Li3Sc3Ag3AlGa2 [Imm2]
functional: SCAN
remark: doubtful: it includes the strain energy of another functional's geometry
energy of mixing ΔE_mix (reference states: LiScAgAl and LiScAgGa, both in space group F-43m): -0.298 meV atom⁻¹